## AgInSnSe4 in I-4
HSE06 results
ε∞: 7.19
n: 2.68
optical anisotropy Δn: 0.028
reflectance in the transparent region below the gap: 0.209
electronic dipole polarizability: 31.3 Å³ per formula unit

## GaAl2As3 in Cc
r2SCAN results
average phonon frequency of the Ga atoms: 174 cm-1
average phonon frequency of the Al atoms: 304 cm-1
average phonon frequency of the As atoms: 180 cm-1

## wurtzite-stannite Cu2ZnSiSe4, temp. 600 K
r2SCAN results
lattice thermal conductivity: 2.3 W/(m·K)
κL (isotopically pure): 2.3 W/(m·K)
lattice thermal conductivity at a grain size of 100 nm: 1.3 W/(m·K)
phonon thermal diffusivity Dph: 1.2 mm²/s
isochoric heat capacity Cv: 1.92 MJ/(m³ K)
Cv-weighted anharmonic phonon linewidth as % of frequency: 5.3

## Hf7ZrO16 in I-4m2
r2SCAN results
ordinary refractive index: 2.220
refractive index for polarisation parallel to the c-axis: 2.109